Simulation summary

* TiPt5 intermetallic (space group Cmmm, No. 65): DFT-r2SCAN softest optical mode frequency at q = 0 (negative if unstable) 91.76 cm⁻¹
* Ge5HfN8 (space group R-3m, No. 166): DFT-r2SCAN computed direct gap Eg,dir 1.386 eV